Computed values

formula, space group, system, theory, remark, result
clean (110)-oriented RuAl surface, -, "Cl atom (bonded to Mo) of intact adsorbed MoCl5, surface concentration Γ = 1.00 nm⁻²", PBEsol ΔSCF on r2SCAN+rVV10 geometries, "its lab check passed, but had no case like this; at best metastable, as a reacted form is lower; a charge-transfer final state, so the main line may lie higher", "core-level Cl 2p3/2 binding energy (from the Fermi level, calibrated to one measured line) 197.22 eV"
monoclinic HfO₂, No. 14, "substitutional Tc on the Hf site, spin magnetic moments of 0 and 1 μB in charge states -3 and -4, respectively, metastable in charge state -3", DD-r2SCAN + one-dimensional multiphonon theory with HSE06 coupling, "one charge is never the lowest (negative U); a lower electronic state was found; the repulsion is overstated; such values missed their lab check badly, and real capture can be far faster", direct multiphonon capture cross-section at 300 K (electron capture at charge -3) 2.9e-24 cm²
A15 Nb3Ga, Pm-3n, r2SCAN structure, LAK + Boltzmann transport with a constant mean free path, not checked against measurements; the lattice has imaginary phonons at 295 K in one or more functionals, "transverse orbital magnetoresistance Δρ/ρ (averaged over three axes, with field times mean free path at 100 T nm) 3.1 %; transverse orbital magnetoresistance Δρ/ρ (averaged over three axes, with field times mean free path at 1000 T nm) 66 %; longitudinal orbital magnetoresistance Δρ/ρ (averaged over three axes, with field times mean free path at 100 T nm) 1.2 %; longitudinal orbital magnetoresistance Δρ/ρ (averaged over three axes, with field times mean free path at 1000 T nm) 11 %"
the gas-phase reaction HfCpCl3 + Si(OCH3)(OSiH3)3 → Hf(OSi(OSiH3)3)Cl3 + cyclo[CH(CH3)CHCHCHCH], -, second reactant: a molecular model of a methoxy group; surface modeled: silica, PBE0-D3(BJ)//ωB97X-D3(BJ), not checked against measurements, reaction enthalpy at 298 K -43.5 kJ/mol
gas-phase ion-pair formation e⁻ + SnH2(vinyl) → SnH(vinyl)⁺ (rearranged) + H⁻ + e⁻, -, -, B2GP-PLYP-D3(BJ)//ωB97X-D3(BJ), not checked against measurements, thermochemical threshold energy at 0 K 7.82 eV
SiH3(NMe2) adsorbed on bare AlN(10-10), -, "coverage 1.08 per nm², reacted: split into SiC2H8N (on Al and N) and H (on Al), 1 Si-H bond opened", RPBE-D3//r2SCAN+rVV10, not checked against measurements; other products may be lower, reactive adsorption energy from the gas (negative if exothermic) -3.64 eV
Pca2₁ HfO₂ with 6.25% Al on cation sites and 3.12% F on anion sites, -, "fully relaxed, one Hf₃₀Al₂O₆₂F₂ special quasirandom structure (SQS), single-domain, x_1 along the long axis and x_3 along P, with P referenced to fluorite", hybrid DFT (HSE06), not checked against measurements, "piezoelectric constant d33 -1.9 pm/V; piezoelectric constant d31 -7.5 pm/V; piezoelectric constant d32 -0.8 pm/V; piezoelectric constant d15 -9.6 pm/V; piezoelectric constant d24 6.5 pm/V; piezoelectric constant d33,f of a clamped film (along c) -3.70 pm/V"
rock-salt phase of GaN containing 4.17 at.% Zn (cation basis) and 4.17 at.% O (anion basis), -, "cell and ions relaxed to zero stress, single Ga₄₆Zn₂N₄₆O₂ SQS cell", DFT (PBEsol), the same calculation in r2SCAN+rVV10 missed its lab check, energy relative to the wurtzite phase 820.5 meV per formula unit
clean Si(001)-(2×1) with one subsurface Ga atom just below the reaction site, -, "reaction PH3(g) → PH2* + H* (dissociative adsorption) at the two atoms of one dimer (bare Si and bare Si), surface cell area 2.36 nm²", r2SCAN+rVV10, the adsorbed state is at another site, zero-point correction to the activation barrier (from the adsorbed state) -0.09 eV; zero-point correction to the adsorption energy before reaction 0.09 eV
conversion of adsorbed cyclopentadiene to surface-bound cyclopentadienyl and atomic hydrogen on the Al/Rh-terminated (110) face of RhAl, -, -, harmonic transition-state theory on r2SCAN+rVV10//rev-vdW-DF2, the same calculation in rev-vdW-DF2 missed its lab check on barriers, "log10 of the forward rate constant in s⁻¹ (200 °C) 4.7; log10 of the forward rate constant in s⁻¹ (300 °C) 6.3; log10 of the forward rate constant in s⁻¹ (400 °C) 7.3; log10 of the backward rate constant in s⁻¹ (300 °C, per site at unit coverages) 4.6; log10 of the reaction probability per collision from the gas (300 °C) 0.0"
gas-phase reaction Ru(cyclo[CHCHCHCHN])(EtCp) + Si(NH2)4 → Ru(NHSi(NH2)3)(EtCp) + cyclo[CHCHCHCHNH], -, second reactant: a molecular model of an amino group; surface modeled: silicon nitride, transition-state theory with Eckart tunneling on PW6B95-D3(BJ)//ωB97X-D3(BJ), "not checked against measurements; another of the model's groups binds in the highest saddle, which may lie too low", "log10 of the rate constant in cm³ molecule⁻¹ s⁻¹ (100 °C, high-pressure limit) -29.7; log10 of the rate constant in cm³ molecule⁻¹ s⁻¹ (200 °C, high-pressure limit) -26.7; log10 of the rate constant in cm³ molecule⁻¹ s⁻¹ (300 °C, high-pressure limit) -24.8; log10 of the rate constant in cm³ molecule⁻¹ s⁻¹ (400 °C, high-pressure limit) -23.4"
MoP (molybdenum phosphide), P6̄m2, one H atom captured by the Mo monovacancy, DFT (r2SCAN), not checked against measurements, log10 of the vacancies per host atom needed to trap half of the H (100 °C) -7.7; log10 of the vacancies per host atom needed to trap half of the H (400 °C) -4.6; log10 of the vacancies per host atom needed to trap half of the H (800 °C) -3.2
the first transition state in the aqueous cleavage of the Si-O bond of Si(OH)3-OHf(OH)3 (a cluster model of a silicate of Hf) by F⁻, -, "3 further explicit waters, etchant at 1 mol/L, associative path; at this point: Si-F forms", ωB97M-V/SMD//B3LYP-D4, -, Si-O Wiberg bond order (bond to the leaving group) 0.61; intrinsic atomic orbital charge on the central Si 1.91 e; intrinsic atomic orbital charge on the leaving O -0.83 e; Si-F Wiberg bond order (forming bond) 0.21
Ru(0001) with a quarter monolayer of S, -, -, r2SCAN+rVV10, the added element's arrangement is assumed, d-band centre of top-layer Ru relative to the Fermi level -1.73 eV
clean Si(001)-2×1 with its top two layers of Ge, -, "neutral Ge atom on Si's site, surface cell area 2.36 nm²", HSE06-D3(BJ)//r2SCAN+rVV10, r2SCAN+rVV10 missed its lab check, segregation energy from the ninth atomic layer to the third atomic layer (between the dimer rows) (negative if favourable) -0.03 eV; segregation energy from the ninth atomic layer to the third atomic layer (under a dimer row) (negative if favourable) 0.00 eV; segregation energy from the ninth atomic layer to the fourth atomic layer (between the dimer rows) (negative if favourable) -0.02 eV; segregation energy from the ninth atomic layer to the fourth atomic layer (under a dimer row) (negative if favourable) 0.03 eV; segregation energy from the ninth atomic layer to the sixth atomic layer (negative if favourable) 0.00 eV
amorphous GaZnO_x (Ga/Zn = 1/5), -, "O atom (bonded to 4 Zn; 2.42 Å from the defect) at an O vacancy (charge +2; the missing O was bonded to 4 Zn; nearest metals Zn at 1.9 Å, Zn at 2.4 Å, Zn at 2.7 Å, Zn at 2.8 Å and Ga at 3.1 Å)", LAK on r2SCAN geometries, such values missed their lab check; a learned potential made the glass; includes a lasting rearrangement of the glass, quadrupole coupling C_Q of ¹⁷O -1.67 MHz
TiO₂ glass, -, "reaction Ti-O + H2O → Ti-OH + H-O of one molecule with one Ti-O bond, for one 1.92 Å Ti–O bond chosen for its low-energy transition state, attacked Ti coordinated by 5 O, leaving O by 3 Ti, Ti–O–Ti angles 105° and 114° to that bond", r2SCAN on r2SCAN+rVV10 geometries, not checked against measurements; a learned potential made the glass; other bonds change too; the search is unsure in glasses with a metal, energy of the molecule beside the bond before it reacts (relative to the free gas and the empty glass) -0.74 eV
3C-silicon carbide, -, "V_C-V_C, 3C polytype, charge +1, spin 1/2, about Cs symmetry, nucleus: Si with 3 C at 1.87 to 1.91 Å and 1 Si at 2.63 Å, with the most spin, mean of 2 alike", r2SCAN on HSE06 geometries, -, net spin on the atom (in its Voronoi cell) 0.225 electrons
gas-phase dissociative electron attachment e⁻ + P(vinyl)2 → P(vinyl) + C2H3⁻, -, -, CCSD(T)//ωB97X-D3(BJ), not checked against measurements, thermochemical threshold energy at 0 K 2.45 eV
entrance-channel complex of the gas-phase WF₆ + Si(NH₂)₃ → WF₅ + SiF(NH₂)₃ reaction, -, "doublet; second reactant: a molecular model of a K centre, which is a threefold Si with an unpaired electron; surface modeled: silicon nitride", ωB97X-D3(BJ), -, entropy at 298 K and 1 bar relative to the separated reactants -127.6 J/(mol K); total Hirshfeld charge on the first reactant's atoms 0.02 e; net spin population on the first reactant's atoms 0.01
Ni dissolved interstitially in a-SiCN:H with 39% H, -, "charge q = +1, E_F − E_VBM = E_g/2, mean of the per-cell minimum-energy sites", HSE06 on r2SCAN geometries, not checked against measurements; the glass is a bond-switching model; the glass settled further in some cells, solution energy (against a free Ni atom) -1.90 eV
Pca2₁ HfO₂ with 12.5% Al on cation sites and 6.25% F on anion sites, -, "cell and ions relaxed to zero stress, single Hf₂₈Al₄O₆₀F₄ SQS cell", hybrid DFT (HSE06), "not checked against measurements; a more distorted form of the stress-free polar phase is lower; uncertain, as one strain is very soft", Hill bulk modulus 139 GPa; Hill shear modulus 80 GPa
clean rutile GeO₂(110), -, surface O atom (bonded to 3 Ge; 2.4 Å below the surface's top heavy atom; one of 6 alike), r2SCAN on r2SCAN+rVV10 geometries, -, "Bader charge of O (ground state) -1.30 e; Bader charge of O (with the core hole, counting its charge) -0.80 e"
the gas-phase dissociative ionization e⁻ + CF3CF=CHF → CHFCFCF2 + F⁺ + 2 e⁻, -, "parent molecule: (Z)-1,2,3,3,3-pentafluoropropene", ωB97M-V//ωB97X-D3(BJ), -, thermochemical threshold energy at 0 K 22.47 eV